HSE run on Ir4MgZnTi2 [I4/mmm] finished: calculated band gap = 0.0 eV
GW (G0W0 from r²SCAN) run on Zr3Hf3Y4O18 [Cm, no. 8], at 7.5 GPa finished: calculated band gap = 4.5 eV
evGW0@r²SCAN run on ZrSiS4 [I41/amd], at 2 GPa finished: calculated band gap = 2.8 eV
HSE run on Ag2GeSiTe4 [Fmm2, no. 42] finished: calculated band gap = 0.5 eV